First-principles data

crystal & symmetry & case & theory & remark & result \\
\hline
polar orthorhombic (Pca21) HfO2 with Mn on 9.38% of the cation sites and compensating vacancies on 4.69% of the O sites & - & stress-free, one quasi-random Hf29Mn3O61 cell & HSE06 & not checked against measurements; the polar phase is strongly distorted & calculated energy gap (counting any defect levels) 3.97 eV \\
sodium- and yttrium-codoped wurtzite ZnO, with 4.17% and 4.17% of cation sites occupied, respectively & - & σ = 0, single SQS configuration, Zn44Na2Y2O48 & r2SCAN+rVV10 & - & effective coordination number of zinc 4.0; mean bond length around Zn 1.969 angstrom; effective coordination number of sodium 4.0; mean bond length around Na 2.208 angstrom; effective coordination number of yttrium 4.0; mean bond length around Y 2.142 angstrom \\
the gas-phase dissociative electron attachment e⁻ + GaF(OH)2 → Ga(OH)2⁻ + F & - & - & B2GP-PLYP-D3(BJ)//ωB97X-D3(BJ) & not checked against measurements & 0 K thermochemical threshold energy 3.33 eV \\
β-Si3N4(0001) with 6.0 × 10¹⁴ cm⁻² OH and 6.0 × 10¹⁴ cm⁻² NH & - & reaction Ru(tmm)(CO)3 → Ru(tmm)(CO)2* + CO (Ru(tmm)(CO)3 = tricarbonyl(trimethylenemethane)ruthenium) at a full inhibitor layer of (dimethylamino)trimethylsilane (bound by SiMe3(NMe2) + H* → SiC3H9* + C2H7N; 2.0 per nm²), less one molecule per cell,, simulation cell cross-section 1.50 nm² & r2SCAN+rVV10 & an unconfirmed saddle; the slab has a lower form & Ru–O distance of the forming or breaking bond in the activated complex 2.68 angstrom; Ru–C distance of the forming or breaking bond in the activated complex 2.64 angstrom \\
atomic F adsorbed on α-quartz SiO2(10-10) with 7.6 vicinal silanols per nm² & - & coverage 0.76 per nm² & ωB97M-V//r2SCAN+rVV10 & the same calculation in r2SCAN+rVV10 missed its lab check & adsorption energy E_ads (negative = exothermic) -0.53 eV; adsorption energy per half F2 molecule consumed, free F2 as reference 0.28 eV \\
gas-phase reaction GeCl3(Me-amd) → GeCl2(Me-amd) + Cl & - & Me-amd: N,N'-dimethylacetamidinato & a collision-limit estimate on CCSD(T)//PBE0-D3(BJ) & not checked against measurements & upper-limit estimate of log10(k∞ / s⁻¹) at T = 200 °C -22.8; upper-limit estimate of log10(k∞ / s⁻¹) at T = 300 °C -15.7; upper-limit estimate of log10(k∞ / s⁻¹) at T = 400 °C -10.8 \\
the reaction Ir(MeCp)(chd)(g) + 6 N2H4(g) → Ir(s) + 12 HCN(g) + 27/2 H2(g) & - & chd: 1,3-cyclohexadiene & optB88-vdW//rev-vdW-DF2 & this method missed its lab check, putting depositions too far uphill & reaction energy (electronic) 12.28 eV; ΔG_rxn (200 °C, each gas at 1 bar) -3.99 eV; ΔG_rxn (300 °C, each gas at 1 bar) -6.60 eV; ΔG_rxn (400 °C, each gas at 1 bar) -9.25 eV \\
triply charged cation [Ga(C3H4N2)2(H2O)4]³⁺ in water & - & octahedral, singlet, ligand bound by 2 ring N, protonated at ring N ×2; ligand, in any protonation state: pyrazole & B3LYP-D4/C-PCM with no outer waters & - & harmonic wavenumber of the highest-frequency mode 3791 1/cm \\
F-43m SiGe host with indium incorporated at 0.926% of the germanium lattice positions (2.2×10²⁰ cm⁻³) & - & periodically doped ordered alloy, neutral impurities, r2SCAN cell parameters from before doping, excluding SOC & LAK on r2SCAN geometries & not checked against measurements & dopant scattering strength for holes 0.14 eV from the band edge at scattering vector 0.38 Å⁻¹, as rms matrix element times cell volume 170 eV Å³ \\
cubic Y2O3 & Ia-3 & N atom occupying an O lattice site, charge +3, spin 1, about C1 symmetry, nucleus: Y with 5 O at 2.15 to 2.30 Å and 1 N at 2.72 Å, 2.72 Å from the atom with the most spin & r2SCAN on HSE06 geometries & this charge is never the stable one & atomic spin population (Voronoi partitioning) 0.009 electrons \\
Ag & Fm-3m & Mn on Ag's site at the intrinsic stacking fault on (111) & RPBE on r2SCAN geometries & not checked against measurements & segregation energy at the site closest to the fault plane (negative = bound) 0.005 eV \\
Σ7(321)[-111] symmetric tilt GB of CsCl-type NiAl with Si replacing Ni & - & areal solute density 1.09 atoms/nm² & PBEsol + Landauer transport & the same calculation in r2SCAN missed its lab check on pure metals' clean boundaries; may not be converged & solute-induced increase in specific grain boundary resistance 0.121 fΩ m²; specific resistance 0.830 fΩ m²; mean reflection coefficient for electrons 46.5 %; G/A (Landauer) 0.5604 ×10¹⁵ S/m² \\
intermediate formed when CrO2Cl2 undergoes gas-phase ligand exchange with BH3 to yield CrH(O)2Cl and BH2Cl & - & total spin 0, having both the existing and the new bonds & PBE0-D3(BJ)//ωB97X-D3(BJ) & not checked against measurements & ΔH(298 K) relative to separated reactants -54.5 kJ mol⁻¹ \\
(21-33)-twin boundary in A3-structured Ti & - & - & PBEsol & not checked against measurements; a lower structure may exist; may depend on the cell's size; the boundary is a wide layer & work of separation, W_sep 3.86 J/m^2 \\
Ti(CH2) on Al-terminated Al3Ti(110) & - & - & optB88-vdW//rev-vdW-DF2 & the same calculation in rev-vdW-DF2 missed its lab check; the program warned about an electronic state & formation energy w.r.t. Ti(s) + CH4(g) + H2(g) 1.00 eV \\
CH3NH* dissociation to CH3* and NH* on the mixed Ni/Si termination of NiSi(010) (b < a < c setting) & - & - & harmonic transition-state theory on rev-vdW-DF2 & this method missed its lab check on barriers & log10 of the forward rate constant in s⁻¹ at 200 °C -5.3; log10 of the forward rate constant in s⁻¹ at 300 °C -2.1; log10 of the forward rate constant in s⁻¹ at 400 °C 0.2; lg(k_rev/s⁻¹) at 300 °C, site-normalised, unit coverages -10.3 \\